DFT results

unsupported (001) nanosheet comprising 8 cationic layers of m-ZrO2 (P21/c), surface loading of 2 H2O for every 27 Å² of each face / PBEsol on r2SCAN+rVV10 geometries (remark: not checked against measurements) / energy relative to the bulk monoclinic (P21/c) phase and free H2O at 0 K: -28.7 meV per cation
(100) surface of β-ZrF4 with one ZrF4 unit added, ligand transfer F* + SiCl4 → Cl* + SiFCl3, which hands Cl to the added Zr atom (originally bonded to 6 F), A = 1.54 nm² per surface cell / transition-state theory on ωB97M-V//r2SCAN+rVV10 (remark: r2SCAN+rVV10 missed its lab check on barriers) / log10 of the rate of crossing the barrier in s⁻¹ (from the gas at 1 Torr, per free site, 150 °C): -3.4 / log10 of the rate of crossing the barrier in s⁻¹ (from the gas at 1 Torr, per free site, 250 °C): -2.7 / log10 of the rate of crossing the barrier in s⁻¹ (from the gas at 1 Torr, per free site, 350 °C): -2.2 / log10 of the rate constant of crossing the barrier in s⁻¹ (from the adsorbed state, 150 °C): 3.1 / log10 of the rate constant of crossing the barrier in s⁻¹ (from the adsorbed state, 250 °C): 4.6 / log10 of the rate constant of crossing the barrier in s⁻¹ (from the adsorbed state, 350 °C): 5.6
cyclopentadienyl dissociation to cyclo[CCHCHCHCH] + H on CoAl(110) (Al/Co-terminated, all species adsorbed) / RPBE//rev-vdW-DF2 (remark: not checked against measurements) / reaction energy (each species adsorbed separately): 0.20 eV
the gas-phase reaction RuO4 + Si(OH)(NH2)3 → RuO3(OSi(NH2)3)(OH), second reactant: a molecular model of a silanol on nitride; surface modeled: silicon nitride / PW6B95-D3(BJ)//ωB97X-D3(BJ) (remark: not checked against measurements; a species has a lower, rearranged form) / reaction enthalpy at 298 K: 88.1 kJ/mol
OH-terminated Si(111) (one OH per surface Si atom), band of the Si-O stretch of OH bonded to Si (mixed with the motion of the slab's own bonds; one mode per cell), A_cell = 1.2 nm² / GGA-PBEsol (remark: an idealized termination) / harmonic wavenumber: 837 cm-1
HfO2 in the tetragonal P42/nmc structure with Mg replacing 6.25% of the cations, charge-balanced by vacancies on 3.12% of the O sites, no applied stress, one SQS realization with cell contents Hf30Mg2O62 / HSE (remark: not checked against measurements; the tetragonal cell is distorted, and is tetragonal only on average) / calculated band gap (counting any defect levels): 6.05 eV
wurtzite AlN with Ca on 25% of the cation sites and Ti on 25% of the cation sites, stress-free, one quasi-random Al24Ca12Ti12N48 cell, single domain / HSE (remark: not checked against measurements) / piezoelectric constant e33: 1.73 C/m² / piezoelectric constant e31: -0.51 C/m² / piezoelectric constant e15: -0.26 C/m² / piezoelectric constant e31,f of a clamped film: -1.51 C/m²
Pt2Al3 (No. 164), Al-on-Pt antisite / PBEsol + dilute-defect thermodynamics (remark: not checked against measurements) / effective (Arrhenius) formation energy at 300 °C (stoichiometric crystal): 1.68 eV / effective (Arrhenius) formation energy at 300 °C (0.2 at.% excess Al): 0.00 eV / effective (Arrhenius) formation energy at 300 °C (0.2 at.% excess Pt): 3.70 eV
a-InGaZnO4 (cooling rate 3 K/ps), In atom (neighbours O at 2.05, 2.11, 2.13, 2.17, 2.42 and 2.43 Å; nearest metal Ga at 3.10 Å; 5.82 Å from the defect) at an O vacancy holding one H (charge 0; as H on metal; the missing O was bonded to 2 In, 1 Ga and 1 Zn; nearest metals Zn at 1.9 Å, Ga at 1.9 Å, In at 2.0 Å, In at 2.4 Å and Zn at 3.2 Å) / r²SCAN (remark: not checked against measurements; a learned potential made the glass; it may ionize in a larger cell; this method's Ga and In couplings were 30 to 70% too small in two measured radicals; the isotropic part lacks core polarization; this form is never the stable one in HSE06) / isotropic ¹¹⁵In hyperfine coupling: 77.5 MHz / principal ¹¹⁵In hyperfine value (smallest in size): 74.0 MHz / principal ¹¹⁵In hyperfine value (middle in size): 74.6 MHz / principal ¹¹⁵In hyperfine value (largest in size): 83.9 MHz
In-Ga-Zn oxide (amorphous, 3:1:1 metal atomic ratio), O atom (bonded to 4 In at 2.20 to 2.51 Å), melt-quench model no. 2, without defects / r2SCAN with semicore states (remark: such values missed their lab check; a learned potential made the glass) / quadrupole coupling C_Q of ¹⁷O: 1.30 MHz
D022 VNi3 (No. 139), r2SCAN-relaxed structure / LAK + Boltzmann transport with a constant relaxation time (remark: the same calculation in r2SCAN missed its lab check on Hall coefficients for a constant mean free path; a component's sign depends on the scattering that is assumed) / ordinary weak-field Hall coefficient at 295 K (negative if electron-like) (field along a): 1.41 ×10⁻¹⁰ m³/C / ordinary weak-field Hall coefficient at 295 K (negative if electron-like) (field along c): 4.74 ×10⁻¹⁰ m³/C / ordinary weak-field Hall coefficient at 295 K (negative if electron-like) (averaged over directions): 2.52 ×10⁻¹⁰ m³/C
amorphous Si40C44H60 (SiC:H, [H] = 42 at.%), one triplet O2 molecule, most favorable site in one cell, center to nearest glass atom 2.24 Å before insertion, shortest contact after insertion 2.42 Å for O–H / PBE0-D3(BJ) on r2SCAN+rVV10 geometries (remark: not checked against measurements; the glass is a bond-switching model; the search can miss sites where the gas takes an electron or reacts) / solution energy (from the free gas, negative if bound): -0.01 eV